First-principles data

According to revPBE, a P-for-S substitution (P(S)) in a sheet of MoSTe (25% P doping) has a calculated max. energy gap near E_F of 0.479 eV and a calculated electronic gap between occupied and empty levels of 0.000 eV.

According to PET-MAD-S 1.6 (machine-learned potential), the (112̄0) rhombohedral ordered ZnS₀.₅Se₀.₅ surface [R3m] (7.9 Å thick) has an E_surf of 0.5 J m-2.

According to WC, a sheet of ordered Hf₀.₅Zr₀.₅Se₃ (remark: doubtful) has an ionization potential (IP) of 5.2 eV.

At the GGA-PBE level, the (010) monoclinic PdTeSe surface [P2₁/c] (6.4 Å thick) shows an electronic DOS in a window of about ±0.2 eV centered on the Fermi energy of 0.489 states/eV per atom.

At the PBE+D3(BJ) level, a Cl-for-S substitution (Cl(S)) (next to 3 Mo) in hexagonal TaMoS₄ [P6̄m2] (25% Cl doping) shows an electronic DOS in a window of about ±0.4 eV centered on the Fermi energy of 0.698 states/eV per atom.

At the PBE+D3 level, a sheet of monoclinic ordered Sb₂Se₁.₅Te₁.₅ [C2/m] (number of layers: 1) shows a m_e* of 0.11 m₀.

According to HSE06 hybrid DFT, a (110) film of GaP (gallium monophosphide) (roughly 8 Å in thickness, outermost P sites occupied by N) has a conduction band minimum below the vacuum level of 4.7 eV.

Experiment gives AlN (P63mc) an electron affinity of 1.9 eV. According to GGA-PBE, a (001) slab of cubic AlN (aluminium nitride) [Fm3̄m] (4.0 Å thick) has a conduction band minimum below the vacuum level of 2.1 eV.

According to rev-vdW-DF2, a neutral S vacancy (V(S)) (site 1 of 3) in monoclinic Ta₂PdS₆ [C2/m] (27-atom host supercell, chemical potentials taken from the elemental phases) has an E_form of 2.1 eV.

According to HSE06@PBE, a (100) slab of orthorhombic HfO₂ (hafnium(IV) oxide) [Pca2₁] (7.8 Å thick) has an ionization potential (IP) of 8.4 eV.

At the GGA-PBE level, the (001) monoclinic disilver telluride surface (7.7 Å thick) shows a conduction band minimum below the vacuum level of 3.9 eV.

At the PBEsol+D3(BJ) level, a neutral In vacancy (V(In)) (6-fold site) in cubic CuIn₅O₈ [F4̄3m] (supercell size: 28 atoms) (remark: doubtful) shows an electronic DOS in a window of about ±0.4 eV centered on the Fermi energy of 0.428 states/eV per atom.